Simulation summary

TiSiO4 (P-42_1m, tetragonal) / rigid-ion Morse (force field) / incompressibility: 259 GPa
PbRu2TiO6 (R3, rhombohedral) / DFT (PBEsol) / mass density: 8.002 g/cm3 / average nearest-neighbour interatomic distance: 2.017 angstrom / unit-cell parameter a: 5.323 angstrom / c-axis length: 14.04 angstrom / mean Ru-site bond distance (CN = 6): 2.044 angstrom
FeGaO2I2, freestanding sheet / PBE+U (remark: doubtful) / electron affinity χ: 4.38 eV
HfTa2Nb2Si5 (R3m) / r2SCAN meta-GGA / formation energy: -0.24 eV atom⁻¹